V_O–N complex near the a-Al2O3/a-InGaZnO4 interface (1.5 Å from interface 1 on the amorphous InGaZnO4 side) was studied in r2SCAN (remark: one site in one model; the carrier is trapped on other atoms nearby; not checked against measurements), where its binding energy of N relative to a free N atom (positive if bound), charge state +1 before and after binding equals 3.46 eV and its binding energy of N relative to a free N atom (positive if bound), charge state 0 before and after binding equals 3.87 eV.